{"compound": "Al–Sb pair (neutral atoms, isolated)", "system": "lowest electronic state found, head-on collision, by centre-of-mass energy", "method": "scalar-relativistic MP2", "remark": "not checked against measurements", "classical turning point at 1000 eV [Å]": 0.541}
{"compound": "an isolated pair of neutral Ti and Pb atoms", "system": "lowest electronic state found, head-on collision, by centre-of-mass energy", "method": "scalar-relativistic LDA", "remark": "not checked against measurements; lacks spin-orbit coupling, which matters here", "classical turning point at 1 eV [Å]": 1.962, "classical turning point at 3 eV [Å]": 1.868, "classical turning point at 10 eV [Å]": 1.677, "classical turning point at 30 eV [Å]": 1.444, "classical turning point at 100 eV [Å]": 1.152}
{"compound": "Si–Sc pair (neutral atoms, isolated)", "system": "lowest electronic state found, head-on collision, by centre-of-mass energy", "method": "scalar-relativistic Hartree-Fock", "remark": "not checked against measurements", "classical turning point at 1 eV [Å]": 2.046, "classical turning point at 3 eV [Å]": 1.873, "classical turning point at 10 eV [Å]": 1.523, "classical turning point at 30 eV [Å]": 1.229, "classical turning point at 100 eV [Å]": 0.947, "classical turning point at 300 eV [Å]": 0.672}
{"compound": "Cr–Sr pair (neutral atoms, isolated)", "system": "lowest electronic state found, head-on collision, by centre-of-mass energy", "method": "scalar-relativistic MP2", "remark": "not checked against measurements; less sure, as one determinant describes the pair poorly; far from CCSD(T), as second order isn't enough", "classical turning point at 10 eV [Å]": 1.566}